Computed values

Ta5C3 (space group R-3m) / DFT (r2SCAN) / formation energy: -0.6 eV/atom
Ga8PbAs6Te (space group F-43m) / DFT (r2SCAN) / formation energy: -0.3 eV/atom
SF4 (space group P-421m), no spin / r²SCAN+rVV10 / formation energy: -1.8 eV/atom
Ag2GeMo2S3 (space group Pm) / r²SCAN+rVV10 / formation energy: -0.4 eV/atom
CoNbF6 (space group P21/c) / r²SCAN+U / formation energy: -2.9 eV/atom
spinel Cu2GeO4 / r²SCAN+U / formation energy: -1.2 eV/atom
ordered Hf0.5Ti0.5S3 (space group P-1) / r²SCAN+rVV10 / formation energy: -1.3 eV/atom
Pd2MnF6 (space group P42/mnm) / r²SCAN+U / formation energy: -1.9 eV/atom